{"formula": "CdSrSi₃", "sg": "I4mm, No. 107", "case": "(100) surface, 7.0 Å thick film", "xc": "PBEsol", "electron work function [eV]": 3.46}
{"formula": "AlMo₂WN₄", "sg": "Cm, No. 8", "case": "(010) surface, 7.7 Å thick film", "xc": "r²SCAN", "electron work function [eV]": 4.04}
{"formula": "PdPtFe₂", "sg": "Pmmm, No. 47", "case": "(110) surface, 4.3 Å thick film", "xc": "PBEsol", "electron work function [eV]": 4.98}
{"formula": "Ti₄CN₃", "sg": "C2/m, No. 12", "case": "(010) surface, 7.5 Å thick film", "xc": "PBEsol", "electron work function [eV]": 3.38}
{"formula": "ZrHf₃N₄", "sg": "R3̄m, No. 166", "case": "(112̄0) surface, 4.8 Å thick film", "xc": "LDA", "electron work function [eV]": 3.45}
{"formula": "B1 ZrN", "case": "(001) surface, 20.5 Å thick film", "xc": "PBEsol", "electron work function [eV]": 2.30, "observed": "ZrN (Fm-3m): work function 3.9 eV"}
{"formula": "PbSiGe₂", "sg": "R3m, No. 160", "case": "(112̄0) surface, 6.3 Å thick film", "xc": "LDA", "electron work function [eV]": 4.46}
{"formula": "NbTiO₄", "sg": "Cmmm, No. 65", "case": "(100) surface, 13.2 Å thick film", "xc": "r²SCAN", "electron work function [eV]": 4.78}
{"formula": "omega-Ti", "case": "(112̄0) surface, 4.6 Å thick film", "xc": "LDA", "electron work function [eV]": 3.88, "observed": "Ti (hcp, P63/mmc): work function 4.33 eV"}
{"formula": "AuIn4", "sg": "C2/m", "case": "(100) surface, 9.1 Å film", "xc": "rSCAN", "electron work function [eV]": 4.19}
{"formula": "L10 FeNi", "sg": "P4/mmm", "case": "(110) surface, 7.0 Å film", "xc": "r²SCAN", "electron work function [eV]": 4.64}
{"formula": "AlMg", "sg": "R3̄m, No. 166", "case": "(112̄0) surface, 9.2 Å thick film", "xc": "PBEsol", "electron work function [eV]": 3.58}
{"formula": "WGeSi", "sg": "P4/nmm, No. 129", "case": "(100) surface, 6.5 Å thick film", "xc": "PBEsol", "electron work function [eV]": 4.89}
{"formula": "fluorite-type PtAl2", "sg": "Fm-3m", "case": "(110) surface, 12.5 Å film", "xc": "rev-vdW-DF2", "electron work function [eV]": 4.73}
{"formula": "RuNiCu", "sg": "I4mm", "case": "(110) surface, 5.5 Å film", "xc": "r²SCAN", "electron work function [eV]": 4.73}
{"formula": "MgZnO2", "sg": "Cmmm", "case": "(100) surface, 15.5 Å film", "xc": "r²SCAN", "electron work function [eV]": 6.03}
{"formula": "AlCoFe₂", "sg": "P4/mmm, No. 123", "case": "(110) surface, 7.7 Å thick film", "xc": "PBEsol", "electron work function [eV]": 4.71}
{"formula": "Co₂GeSi", "sg": "P2₁, No. 4", "case": "(100) surface, 9.1 Å thick film", "xc": "PBE", "electron work function [eV]": 4.51}
{"formula": "hexagonal NbSi₂", "case": "(0001) surface, 8.8 Å thick film", "xc": "LDA", "electron work function [eV]": 4.23, "observed": "NbSi2 (P6222): work function 4.34 eV"}
{"formula": "In₂Pt₃", "sg": "P6₃/mmc, No. 194", "case": "(0001) surface, 20.6 Å thick film", "xc": "r²SCAN", "electron work function [eV]": 4.76}
{"formula": "PtLi₂", "sg": "P6/mmm, No. 191", "case": "(112̄0) surface, 12.5 Å thick film", "xc": "PBE", "electron work function [eV]": 3.51}
{"formula": "InAgLi₂", "sg": "F4̄3m, No. 216", "case": "(110) surface, 6.9 Å thick film", "xc": "PBEsol", "electron work function [eV]": 3.82}
{"formula": "Al₇Cu", "sg": "R3̄m, No. 166", "case": "(112̄0) surface, 7.1 Å thick film", "xc": "PBE", "electron work function [eV]": 4.03}
{"formula": "TiNiAl4", "sg": "Amm2", "case": "(010) surface, 5.9 Å film", "xc": "rSCAN", "electron work function [eV]": 4.34}